Simulation summary

We ran Boltzmann equation in r²SCAN+rVV10 on MgBeSe2 in I-42d (temperature: 300) and found that its mean lattice thermal conductivity at 300 K by the Boltzmann equation in r2SCAN is 18.59 W/(m K), its lattice thermal conductivity in r2SCAN with dispersion forces at 300 K in the worst direction is 17 W/(m K), its ratio of the best direction's lattice thermal conductivity to the worst's at 300 K by the Boltzmann equation in r2SCAN is 1.14, its mean width of the phonons, as a share of their frequency, at 300 K by the Boltzmann equation in r2SCAN is 0.59 % and its share of the lattice thermal conductivity that is tunnelling between modes at 300 K by the Boltzmann equation in r2SCAN is 0.80 %.

When HgBe2Te3 in Fdd2, orthorhombic (temperature: 300) is calculated with Boltzmann equation in r²SCAN, the mean lattice thermal conductivity at 300 K by the Boltzmann equation in r2SCAN is 2.32 W/(m K), the mean width of the phonons, as a share of their frequency, at 300 K by the Boltzmann equation in r2SCAN is 1.39 % and the share of the lattice thermal conductivity that is tunnelling between modes at 300 K by the Boltzmann equation in r2SCAN is 6.94 %.

We ran Boltzmann equation in r²SCAN on Be4Si3P2Se3 in P-4m2, tetragonal (temperature: 300, grain: 20) and found that its mean lattice thermal conductivity at 300 K by the Boltzmann equation in r2SCAN is 54.25 W/(m K), its lattice thermal conductivity in its worst direction at 300 K by the Boltzmann equation in r2SCAN is 30.53 W/(m K), its ratio of the best direction's lattice thermal conductivity to the worst's at 300 K by the Boltzmann equation in r2SCAN is 2.17, its mean width of the phonons, as a share of their frequency, at 300 K by the Boltzmann equation in r2SCAN is 0.25 %, its share of the lattice thermal conductivity that is tunnelling between modes at 300 K by the Boltzmann equation in r2SCAN is 0.28 % and its mean lattice thermal conductivity in r2SCAN at 300 K in grains of 20 nm is 8.81 W/(m K).

When LaLu(BO3)2 in P-1 (temperature: 300) is calculated with Boltzmann equation in r²SCAN, the mean lattice thermal conductivity at 300 K by the Boltzmann equation in r2SCAN is 1.07 W/(m K), the lattice thermal conductivity in its worst direction at 300 K by the Boltzmann equation in r2SCAN is 0.85 W/(m K), the ratio of the best direction's lattice thermal conductivity to the worst's at 300 K by the Boltzmann equation in r2SCAN is 1.44, the mean width of the phonons, as a share of their frequency, in r2SCAN at 300 K is 6.8 % and the share of the lattice thermal conductivity that is tunnelling between modes at 300 K by the Boltzmann equation in r2SCAN is 54.96 %.

We ran Boltzmann equation in r²SCAN on Ge17Se3 in Pmma (temperature: 300) (remark: without scattering by electrons) and found that its mean lattice thermal conductivity at 300 K by the Boltzmann equation in r2SCAN is 6.88 W/(m K), its lattice thermal conductivity in r2SCAN at 300 K in the worst direction is 2.27 W/(m K) and its ratio of the lattice thermal conductivity in r2SCAN at 300 K in the best direction to that in the worst is 5.6.

We ran Boltzmann equation in r²SCAN on Co3RhSn3Ge3Te6 in R-3, rhombohedral (temperature: 300) and found that its mean lattice thermal conductivity at 300 K by the Boltzmann equation in r2SCAN is 3.46 W/(m K), its lattice thermal conductivity in its worst direction at 300 K by the Boltzmann equation in r2SCAN is 3.34 W/(m K), its ratio of the best direction's lattice thermal conductivity to the worst's at 300 K by the Boltzmann equation in r2SCAN is 1.11, its mean width of the phonons, as a share of their frequency, at 300 K by the Boltzmann equation in r2SCAN is 0.67 % and its share of the lattice thermal conductivity that is tunnelling between modes at 300 K by the Boltzmann equation in r2SCAN is 5.24 %.

We ran Boltzmann equation in r²SCAN on zircon-type ZrSiO4 (temperature: 300, grain: 20) and found that its mean lattice thermal conductivity at 300 K by the Boltzmann equation in r2SCAN is 21.52 W/(m K), its lattice thermal conductivity in its worst direction at 300 K by the Boltzmann equation in r2SCAN is 20.19 W/(m K), its ratio of the best direction's lattice thermal conductivity to the worst's at 300 K by the Boltzmann equation in r2SCAN is 1.20, its mean width of the phonons, as a share of their frequency, at 300 K by the Boltzmann equation in r2SCAN is 0.89 %, its share of the lattice thermal conductivity that is tunnelling between modes at 300 K by the Boltzmann equation in r2SCAN is 1.67 % and its mean lattice thermal conductivity in r2SCAN at 300 K in grains of 20 nm is 7.4 W/(m K). Experiment gives ZrSiO4 (I41/amd) a thermal conductivity of 6.1 W/(m K) (zircon, ceramic).

We ran Boltzmann equation in r²SCAN on rutile zinc fluoride (temperature: 300) and found that its mean lattice thermal conductivity at 300 K by the Boltzmann equation in r2SCAN is 7.76 W/(m K), its lattice thermal conductivity in its worst direction at 300 K by the Boltzmann equation in r2SCAN is 6.99 W/(m K), its ratio of the best direction's lattice thermal conductivity to the worst's at 300 K by the Boltzmann equation in r2SCAN is 1.33, its mean width of the phonons, as a share of their frequency, at 300 K by the Boltzmann equation in r2SCAN is 3.24 % and its share of the lattice thermal conductivity that is tunnelling between modes at 300 K by the Boltzmann equation in r2SCAN is 4.94 %.

We ran Boltzmann equation in r²SCAN on La2Be2TiO7 in P-421m, tetragonal (temperature: 300) and found that its mean lattice thermal conductivity at 300 K by the Boltzmann equation in r2SCAN is 4.93 W/(m K), its lattice thermal conductivity in r2SCAN at 300 K in the worst direction is 4.90 W/(m K), its ratio of the best direction's lattice thermal conductivity to the worst's at 300 K by the Boltzmann equation in r2SCAN is 1.01, its mean width of the phonons, as a share of their frequency, at 300 K by the Boltzmann equation in r2SCAN is 2.59 % and its share of the lattice thermal conductivity that is tunnelling between modes at 300 K by the Boltzmann equation in r2SCAN is 10.25 %.

We ran Boltzmann equation in r²SCAN on MgBe3Se4 in I-42m, tetragonal (temperature: 300) and found that its mean lattice thermal conductivity at 300 K by the Boltzmann equation in r2SCAN is 26.52 W/(m K), its lattice thermal conductivity in r2SCAN at 300 K in the worst direction is 25.5 W/(m K), its ratio of the best direction's lattice thermal conductivity to the worst's at 300 K by the Boltzmann equation in r2SCAN is 1.06, its mean width of the phonons, as a share of their frequency, at 300 K by the Boltzmann equation in r2SCAN is 0.59 % and its share of the lattice thermal conductivity that is tunnelling between modes at 300 K by the Boltzmann equation in r2SCAN is 0.45 %.

We ran Boltzmann equation in r²SCAN+rVV10 on magnesium telluride in Fm-3m, cubic (temperature: 300) and found that its mean lattice thermal conductivity at 300 K by the Boltzmann equation in r2SCAN is 5.14 W/(m K), its lattice thermal conductivity in its worst direction at 300 K by the Boltzmann equation in r2SCAN is 5.14 W/(m K), its ratio of the best direction's lattice thermal conductivity to the worst's at 300 K by the Boltzmann equation in r2SCAN is 1.00, its mean width of the phonons, as a share of their frequency, at 300 K by the Boltzmann equation in r2SCAN is 7.06 % and its share of the lattice thermal conductivity that is tunnelling between modes at 300 K by the Boltzmann equation in r2SCAN is 2.04 %.

When MgCd2ZnAs4 in P21, monoclinic (temperature: 300) is calculated with Boltzmann equation in r²SCAN, the mean lattice thermal conductivity at 300 K by the Boltzmann equation in r2SCAN is 1.53 W/(m K), the lattice thermal conductivity in its worst direction at 300 K by the Boltzmann equation in r2SCAN is 1.32 W/(m K), the ratio of the best direction's lattice thermal conductivity to the worst's at 300 K by the Boltzmann equation in r2SCAN is 1.33, the mean width of the phonons, as a share of their frequency, at 300 K by the Boltzmann equation in r2SCAN is 3.27 % and the share of the lattice thermal conductivity that is tunnelling between modes at 300 K by the Boltzmann equation in r2SCAN is 10.19 %.

We ran Boltzmann equation in r²SCAN+rVV10 on barium diselenide in C2/c, monoclinic (temperature: 300) and found that its mean lattice thermal conductivity at 300 K by the Boltzmann equation in r2SCAN is 0.99 W/(m K), its lattice thermal conductivity in its worst direction at 300 K by the Boltzmann equation in r2SCAN is 0.86 W/(m K), its ratio of the best direction's lattice thermal conductivity to the worst's at 300 K by the Boltzmann equation in r2SCAN is 1.32, its mean width of the phonons, as a share of their frequency, at 300 K by the Boltzmann equation in r2SCAN is 3.74 % and its share of the lattice thermal conductivity that is tunnelling between modes at 300 K by the Boltzmann equation in r2SCAN is 24.45 %.

We ran Boltzmann equation in r²SCAN on BaMg6Si2As2 in I4/mmm, tetragonal (temperature: 300) and found that its mean lattice thermal conductivity at 300 K by the Boltzmann equation in r2SCAN is 2.09 W/(m K), its lattice thermal conductivity in r2SCAN at 300 K in the worst direction is 0.54 W/(m K), its ratio of the lattice thermal conductivity in r2SCAN at 300 K in the best direction to that in the worst is 5.3, its mean width of the phonons, as a share of their frequency, in r2SCAN at 300 K is 2.1 % and its share of the lattice thermal conductivity that is tunnelling between modes at 300 K by the Boltzmann equation in r2SCAN is 8.73 %.

When α-sodium aluminate (temperature: 300, grain: 20) is calculated with Boltzmann equation in r²SCAN, the mean lattice thermal conductivity at 300 K by the Boltzmann equation in r2SCAN is 22.98 W/(m K), the lattice thermal conductivity in its worst direction at 300 K by the Boltzmann equation in r2SCAN is 13.26 W/(m K), the ratio of the best direction's lattice thermal conductivity to the worst's at 300 K by the Boltzmann equation in r2SCAN is 2.10, the mean width of the phonons, as a share of their frequency, at 300 K by the Boltzmann equation in r2SCAN is 1.06 %, the share of the lattice thermal conductivity that is tunnelling between modes at 300 K by the Boltzmann equation in r2SCAN is 1.03 % and the mean lattice thermal conductivity in r2SCAN at 300 K in grains of 20 nm is 11.7 W/(m K).

When Sc3Al5O12 in Ia-3d (temperature: 300) is calculated with Boltzmann equation in r²SCAN, the mean lattice thermal conductivity at 300 K by the Boltzmann equation in r2SCAN is 5.22 W/(m K), the lattice thermal conductivity in r2SCAN at 300 K in the worst direction is 5.20 W/(m K), the ratio of the best direction's lattice thermal conductivity to the worst's at 300 K by the Boltzmann equation in r2SCAN is 1.00, the mean width of the phonons, as a share of their frequency, at 300 K by the Boltzmann equation in r2SCAN is 2.60 % and the share of the lattice thermal conductivity that is tunnelling between modes at 300 K by the Boltzmann equation in r2SCAN is 31.79 %.